DFT results

1. PdPt₃ (I4/mmm): r2SCAN meta-GGA G 60.8 GPa, E 168 GPa, Poisson's ratio ν 0.38, density 18.9 g/cm³, bulk modulus −V(∂P/∂V) 241 GPa, universal anisotropy index A^U 0.56
2. ordered Sr₀.₅Ca₀.₅CuGe (P-3m1): r2SCAN meta-GGA G 27.8 GPa, E 72.1 GPa, Poisson's ratio ν 0.30, density 5.05 g/cm³, bulk modulus −V(∂P/∂V) 55.2 GPa, universal anisotropy index A^U 0.92
3. NbRu₄Sn₃ (I4/mmm): r2SCAN meta-GGA G 76.1 GPa, E 204 GPa, Poisson's ratio ν 0.34, density 10.9 g/cm³, bulk modulus −V(∂P/∂V) 210 GPa, universal anisotropy index A^U 0.10
4. BaYFe₂O₅ (P4/mmm): r2SCAN+U G 79.9 GPa, E 203 GPa, Poisson's ratio ν 0.27, density 6.02 g/cm³, bulk modulus −V(∂P/∂V) 142 GPa, universal anisotropy index A^U 0.64
5. Cs₆Cr₂O₇ (P2₁/c): r2SCAN+U G 14.0 GPa, E 37.0 GPa, Poisson's ratio ν 0.32, density 4.79 g/cm³, bulk modulus −V(∂P/∂V) 33.4 GPa, universal anisotropy index A^U 0.25
6. CaMgCu₂Ga₂ (P-3m1): r2SCAN meta-GGA G 42.5 GPa, E 105 GPa, Poisson's ratio ν 0.24, density 5.04 g/cm³, bulk modulus −V(∂P/∂V) 65.4 GPa, universal anisotropy index A^U 0.67
7. TiRuPtGa (I-4m2): r2SCAN meta-GGA G 98.0 GPa, E 257 GPa, Poisson's ratio ν 0.31, density 11.9 g/cm³, bulk modulus −V(∂P/∂V) 224 GPa, universal anisotropy index A^U 0.45
8. PdBe₁₂ (I4/mmm): r2SCAN meta-GGA G 77.9 GPa, E 195 GPa, Poisson's ratio ν 0.25, density 3.24 g/cm³, bulk modulus −V(∂P/∂V) 129 GPa, universal anisotropy index A^U 3.1 [expt.: density = 3.18 g/cm³]
9. Ag₃(PF₆)Cl₂ (C2/m): r2SCAN meta-GGA G 6.1 GPa, E 16.6 GPa, Poisson's ratio ν 0.37, density 4.52 g/cm³, bulk modulus −V(∂P/∂V) 18.2 GPa, universal anisotropy index A^U 4.2
10. Mn₆Ni₁₆As₇ (Fm-3m): r2SCAN meta-GGA G 74.9 GPa, E 196 GPa, Poisson's ratio ν 0.31, density 8.33 g/cm³, bulk modulus −V(∂P/∂V) 172 GPa, universal anisotropy index A^U 0.01
11. K₂Cu₅(OH)₄Cl₈·2H₂O (Pc): r2SCAN meta-GGA G 10.9 GPa, E 28.5 GPa, Poisson's ratio ν 0.30, density 2.92 g/cm³, bulk modulus −V(∂P/∂V) 23.8 GPa, universal anisotropy index A^U 0.28
12. TiRuIrIn (F-43m): r2SCAN meta-GGA G 109 GPa, E 282 GPa, Poisson's ratio ν 0.29, density 12.2 g/cm³, bulk modulus −V(∂P/∂V) 224 GPa, universal anisotropy index A^U 0.05